First-principles data

Task: estimate the rVV10 result for CaLaIn4 (Imm2).
Answer: calculated Eg 0.0 eV

Task: estimate the PET-OMat-S (machine-learned potential) result for Mg3ZnO4 (Pmm2) (+3% biaxial strain in the (001) plane, other dimensions held).
Answer: E(ε) − E(0) 17.10 meV/atom and mean in-plane stress σ∥ (positive = tensile) 7.436 GPa

Q: What does DFT (r2SCAN) give for NiMoTi (I4mm)?
A: The phonon-limited basal-plane resistivity at 300 K is 32.39 μΩ-cm, the phonon-limited resistivity along the c axis at 300 K is 33.39 μΩ-cm, the electron-phonon mass enhancement parameter λ is 0.490 and the 300 K electron mean free path is 4.674 nm.

Q: What does DFT-LDA give for ordered Ga0.4Al0.6Sb0.6As0.4 (Imm2) (remark: doubtful: it includes the strain energy of another functional's geometry)?
A: The formation energy is -0.2 eV atom⁻¹.

Task: estimate the hybrid DFT (HSE06) result for KBeP (P-6m2) (remark: without LO-TO splitting).
Answer: ω_max(Γ) 620 cm-1

Q: What does hybrid DFT (HSE06) give for Rh2MgB2 (I4/mmm) (using the MgCo2B2 cell parameters)?
A: The DOS within ~0.2 eV of EF is 0.147 states/eV per atom.

Task: estimate the rMS-RPBEl result for SnAuAs (P3m1).
Answer: formation energy -0.1 eV atom⁻¹

Task: estimate the DFT (PBEsol) result for PbSn2ZnS4 (Cm) (-3% biaxial strain in the (100) plane) (remark: doubtful).
Answer: average electronic part of the relative permittivity 13.49 and directionally averaged long-wavelength refractive index 3.673

Task: estimate the DFT-LDA result for CoZn (Pm-3m).
Answer: formation energy 0.0 eV atom⁻¹

Task: estimate the DFT-LDA result for Bi2OSe2 (Cmc2_1).
Answer: volume 23 Å3/atom

Task: estimate the DFT (PBEsol) result for CuFr5O2Te (P4/mmm) (-3% equibiaxial strain in (110), other strain components zero).
Answer: lowest optical-branch frequency at the BZ center (negative for an imaginary mode) 22.44 cm-1

Q: What does MACE-MPA-0 (machine-learned potential) give for CdIn2GeO6 (R3)?
A: The elastic tensor component C44 is 46.81 GPa, the isotropic Poisson ratio (VRH) is 0.329, the polycrystalline longitudinal elastic wave velocity vl is 5.672 km/s, the isotropic aggregate VS is 2.864 km/s and the elastic Debye temperature θD is 412.2 K.

Task: estimate the PET-OMat-S (machine-learned potential) result for Al2NiPt3Y2 (P3m1).
Answer: formation energy -1.0 eV atom⁻¹

Task: estimate the hybrid DFT (HSE06) result for Mg4NbSO4 (I4/m).
Answer: volume 11 Å3/atom

Task: estimate the GFN1-xTB (tight binding) result for HgAg2Br2I2 (P1).
Answer: calculated minimum direct band gap 3.129 eV

Task: estimate the DFT (PBEsol) result for ZnPd6Nb (P4/mmm).
Answer: formation energy -0.5 eV atom⁻¹